DFT results

Task: estimate the HSE06 ΔSCF on r²SCAN+rVV10 geometries result for a surface Ga atom (bonded to 5 O; 4.4 Å below the adsorbate-free surface's top heavy atom) beside intact adsorbed MgCp2 on a-InGaZnO4 with OH coverage of 6.9 nm⁻² (adsorption density 0.86 nm⁻²) (remark: its lab check passed, but had no case like this; one small patch, and a learned potential made the glass; the surface is metastable, as it has a lower form; partly dissociated, with a bond stretched by over 18%; its calibration, in a metal, may not carry over; a bond of the surface opens).
Answer: Ga 2p3/2 BE (vs. E_vac of the adsorbate-free surface, one-point calibration to experiment) 1122.12 eV

Q: What does PBEsol ΔSCF on r²SCAN+rVV10 geometries give for a surface Ga atom (bonded to 4 O, and to S of the adsorbate; 1.9 Å below the adsorbate-free surface's top heavy atom) beside the adsorbed product of the step OH* + EtSH → SEt* + H2O on hydroxyl-covered β-Ga2O3(010) slab with 5.8 terminal and 5.8 bridging OH per nm² of surface (adsorption density 0.73 nm⁻²) (remark: its lab check passed, but had no case like this; its calibration, in a metal, may not carry over; the product may have lower forms)?
A: The Ga 2p3/2 BE (vs. E_vac of the adsorbate-free surface, one-point calibration to experiment) is 1122.26 eV.

Q: What does HSE06 ΔSCF on r²SCAN+rVV10 geometries give for a Ga atom (bonded to 3 C, and to O of the surface) of intact adsorbed GaEt3 on OH-terminated m-HfO2(-111) (terminal OH: 2.3 nm⁻², bridging OH: 2.3 nm⁻²) (adsorption density 0.76 nm⁻²) (remark: its lab check passed, but had no case like this; its calibration, in a metal, may not carry over)?
A: The Ga 2p3/2 BE (vs. E_vac of the adsorbate-free surface, one-point calibration to experiment) is 1120.97 eV.

Task: estimate the r²SCAN ΔSCF on r²SCAN+rVV10 geometries result for a Ga atom (bonded to 3 C, and to O of the surface) of intact adsorbed GaEt3 on hydroxylated α-Al2O3(0001) termination with 15.3 μ-OH/nm² (adsorption density 0.73 nm⁻²) (remark: its lab check passed, but had no case like this; its calibration, in a metal, may not carry over).
Answer: Ga 2p3/2 BE (vs. E_vac of the adsorbate-free surface, one-point calibration to experiment) 1120.68 eV

Q: What does HSE06 ΔSCF on r²SCAN+rVV10 geometries give for a surface Ga atom (bonded to 3 N, and to O of the adsorbate; 0.1 Å below the adsorbate-free surface's top heavy atom) beside reacted acetic acid (split into C2H3O2 (on Ga) and H (on N)) on clean GaN(10-10) (adsorption density 1.01 nm⁻²) (remark: its lab check passed, but had no case like this; its calibration, in a metal, may not carry over; other products may be lower)?
A: The Ga 2p3/2 BE (vs. E_vac of the adsorbate-free surface, one-point calibration to experiment) is 1122.41 eV.

Task: estimate the PBEsol ΔSCF on r²SCAN+rVV10 geometries result for a Ga atom (bonded to O and 2 C) of gaseous isopropoxodimethylgallium (GaMe2(OiPr)) (isolated molecule) (remark: its lab check passed, but lacked some of these elements; its calibration, in a metal, may not carry over).
Answer: Ga 2p3/2 core ionization energy (vacuum-level reference, calibrated using one measured peak) 1123.19 eV

Task: estimate the HSE06 ΔSCF on r²SCAN+rVV10 geometries result for a Ga atom (bonded to 3 C, and to O of the surface) of intact adsorbed GaMe3 on (OH + H)/Si(100)-(2×1) (one pair per dimer, all OH on one side of the row) (adsorption density 0.85 nm⁻²) (remark: its lab check passed, but had no case like this; its calibration, in a metal, may not carry over).
Answer: Ga 2p3/2 BE (vs. E_vac of the adsorbate-free surface, one-point calibration to experiment) 1120.89 eV

Task: estimate the RPBE ΔSCF on r²SCAN+rVV10 geometries result for a Ga atom (bonded to 3 C, and to 3 Mo of the surface) of intact adsorbed GaMe3 on clean Mo(110) surface (adsorption density 0.89 nm⁻²) (remark: its lab check passed, but had no case like this; its calibration, in a metal, may not carry over; at best metastable, as a reacted form is lower).
Answer: Ga 2p3/2 XPS peak position on a Fermi-referenced binding-energy scale calibrated with one measured line 1116.13 eV

Task: estimate the r²SCAN ΔSCF on r²SCAN+rVV10 geometries result for a Ga atom (bonded to 3 C, and to 3 Ru of the surface) of intact adsorbed GaMe3 on clean Ru(0001) surface (adsorption density 0.99 nm⁻²) (remark: its lab check passed, but had no case like this; its calibration, in a metal, may not carry over; at best metastable, as a reacted form is lower).
Answer: Ga 2p3/2 XPS peak position on a Fermi-referenced binding-energy scale calibrated with one measured line 1116.20 eV

Task: estimate the HSE06 ΔSCF on r²SCAN+rVV10 geometries result for a Ga atom (bonded to 3 O of the surface) of the adsorbed product of the step O-H* + (O)2GaEt* → (O)3Ga* + C2H6 (earlier: GaEt3 binds at O-H and loses Et as C2H6, then the grafted group loses Et as C2H6 to another O-H) on amorphous SiO2 with 4.1 OH per nm² (coverage 0.69 per nm²) (remark: its lab check passed, but had no case like this; one small patch, and a learned potential made the glass; the surface is metastable, as it has a lower form; its calibration, in a metal, may not carry over; the product may have lower forms).
Answer: Ga 2p3/2 BE (vs. E_vac of the adsorbate-free surface, one-point calibration to experiment) 1125.42 eV

Task: estimate the PBEsol ΔSCF on r²SCAN+rVV10 geometries result for a Ga atom (bonded to 3 C, and to 3 Cu of the surface) of intact adsorbed GaEt3 on bare Cu(111) (coverage 1.14 per nm²) (remark: its lab check passed, but had no case like this; its calibration, in a metal, may not carry over).
Answer: Ga 2p3/2 XPS peak position on a Fermi-referenced binding-energy scale calibrated with one measured line 1115.49 eV

Task: estimate the r²SCAN ΔSCF on r²SCAN+rVV10 geometries result for a Ga atom (in CH3Ga; bonded to C, and to 4 W of the surface) of reacted GaMe3 (split into CH3Ga (on W) and 2 × CH3 (on W)) on clean W(110) surface (adsorption density 0.88 nm⁻²) (remark: its lab check passed, but had no case like this; its calibration, in a metal, may not carry over; other products may be lower).
Answer: Ga 2p3/2 XPS peak position on a Fermi-referenced binding-energy scale calibrated with one measured line 1115.75 eV